Computed values

1. Pb₃O₂Br₂ (Pnma, no. 62): r2SCAN+rVV10, averaged at 300 K mean hole effective mass m_h* 3.44 m_e
2. CdTc2O7S (P3m1): an optimally tuned hybrid with spin-orbit coupling theoretical bandgap 4.54 eV